First-principles data

When the quartz-structured SiO2(0001)–Tl(0001) interface is calculated with r2SCAN+rVV10 with HSE06 band edges, the electron Schottky barrier is 1.56 eV.

We ran r2SCAN+rVV10 with HSE06 band edges on P4/nmm ZrSiSe(001) on Fd-3m ZnGa2O4(100) (remark: this method failed a lab check: a barrier's change between two metals on one substrate) and found that its electron Schottky barrier is 0.23 eV and its hole Schottky barrier is 4.19 eV.

When Nb(110) on a RbMnF3(110) substrate is calculated with r2SCAN+rVV10, the d_min (film–substrate) is 2.22 Å and the interface dipole potential is 0.50 eV.

We ran HSE06 hybrid DFT on S in place of Ge at the interface of Al(001) on Ge(001) (1.55×10¹⁴ per cm²) (remark: another sort of site lies lower; the reference site may not be converged; an idealized interface; the same calculation in r2SCAN failed its lab check) and found that its solute segregation energy ΔE_seg referenced to a bulk-like site in Ge is -1.74 eV.

We ran r2SCAN+rVV10 with HSE06 band edges on the ZrSi2(001)/TiO2(112) (I41/amd) interface (remark: this method failed a lab check: a barrier's change between two metals on one substrate) and found that its electron Schottky barrier is 0.14 eV and its hole Schottky barrier is 3.45 eV.

When Pm-3m MgAu(100) on P213 CoSi(100) is calculated with r2SCAN+rVV10, the interface separation energy is 2.34 J/m², the d_min (film–substrate) is 2.37 Å and the contact potential difference is 0.19 eV.

We ran r2SCAN meta-GGA on the TiCu–InAs(110) interface and found that its areal energy density of the interface is -0.16 J/m².

We ran r2SCAN+rVV10 on Ta2GaC(0001) on a PtS(101) substrate (remark: this method failed a lab check: work of separation) and found that its interface separation energy is 3.55 J/m².

When Ba3SnO(111) on a Cu2HgSiSe4(010) substrate is calculated with r2SCAN+rVV10, the d_min (film–substrate) is 2.56 Å and the interface dipole potential is -2.06 eV.

We ran r2SCAN+rVV10 on ZrSiO4(100) on a TaC(100) substrate (remark: an idealized interface; this method failed its lab check) and found that its inverse interface capacitance 1/C_i (ions relaxed) is -1.5 m²/F and its additional equivalent oxide thickness (EOT) including ionic relaxation is -0.5 Å.

When the LaZn5–ZnO(0001) interface is calculated with r2SCAN meta-GGA, the areal energy density of the interface is -0.87 J/m².

When Fm-3m ScS(100) on P63/mmc MoTe2(0001) is calculated with r2SCAN+rVV10, the d_min (film–substrate) is 3.25 Å and the interface dipole potential is -1.33 eV.

In the lab, W on SiC shows a Schottky barrier for holes of 1.89 eV (p-type, CVD W). In the lab, W on SiC (4H) shows a Schottky barrier for electrons of 1.17 eV ((0001) face, n-type, as-deposited contact, I-V). When W on 4H-SiC(0001) is calculated with r2SCAN with HSE06 band edges (remark: this method failed its lab check), the electron Schottky barrier is 1.06 eV and the hole Schottky barrier is 2.07 eV.

When CuAu3(100) on a SrBi2Ta2O9(100) substrate is calculated with r2SCAN+rVV10, the d_min (film–substrate) is 1.93 Å and the interface dipole potential is -0.71 eV.

We ran r2SCAN+rVV10 with HSE06 band edges on the Rh2P(110)/orthorhombic BaTiO3(010) interface (remark: this method failed a lab check: a barrier's change between two metals on one substrate) and found that its electron Schottky barrier is 0.53 eV and its hole Schottky barrier is 2.98 eV.

We ran HSE06 with r2SCAN's spin-orbit shift on GaSe/HfSeS bilayer and found that its theoretical E_g(bottom layer) is 1.411 eV and its theoretical E_g(top layer) is 2.983 eV.

We ran r2SCAN with hybrid band edges on the amorphous Nb0.8Ta0.2O2.5/GaN interface (remark: a learned potential made the glass) and found that its valence band offset (barrier for holes) is 1.173 eV.

When Ge(111)/NiGe(101) heterointerface with Se atoms occupying Ge sites (1.79×10¹⁴ cm⁻²) is calculated with r2SCAN meta-GGA (remark: the reference site may not be converged; an idealized interface; this method failed its lab check), the solute segregation energy ΔE_seg referenced to a bulk-like site in Ge is -2.64 eV, the segregation energy E_seg from the NiGe interior is -1.46 eV and the impurity energy in bulk NiGe relative to bulk germanium is -1.18 eV.

We ran r2SCAN+rVV10 on cubic TaN(100) on a CuAl2(211) substrate and found that its interface separation energy is 2.20 J/m², its d_min (film–substrate) is 2.56 Å and its contact potential difference is -1.17 eV.

When largely disordered Cd3Ni/amorphous HfO2, with 7 O/nm² at the interface is calculated with r2SCAN meta-GGA (remark: a learned potential made the glass; this method failed its lab check), the EWF is 5.063 eV.

We ran a dielectric-dependent hybrid + spin-orbit coupling on the PbZrO3/LaScO3 heterojunction, pseudomorphic on PbZrO3(001) (remark: this method failed a lab check: barrier for electrons) and found that its CBO (second layer − the first layer) is 1.789 eV.

We ran r2SCAN meta-GGA on Ga in place of Si at the interface of PtSi(110) on Si(111) (0.65×10¹⁴ per cm²) (remark: an idealized interface; this method failed its lab check) and found that its solute segregation energy ΔE_seg referenced to a bulk-like site in Si is -1.15 eV, its segregation energy E_seg from the PtSi interior is -0.12 eV and its n-SBH shift relative to the undoped interface is 0.04 eV.

We ran a dielectric-dependent hybrid + spin-orbit coupling on the Ba0.5Sr0.5TiO3/KNb0.25Sb0.75O3 heterojunction, pseudomorphic on PrScO3(001) and found that its VBO (first layer − the second layer) is 0.512 eV, its theoretical E_g(first layer) is 3.161 eV and its theoretical E_g(second layer) is 2.754 eV.

We ran r2SCAN+rVV10 on bilayer 3R-MoS2 (remark: this method failed a lab check: work of separation) and found that its separation work is 0.342 J/m².